* monoclinic SnGeSSe3 (P2_1/m, no. 11), +4.5% isotropic strain within the (100) plane: B1WC (remark: doubtful) theoretical bandgap 0.88 eV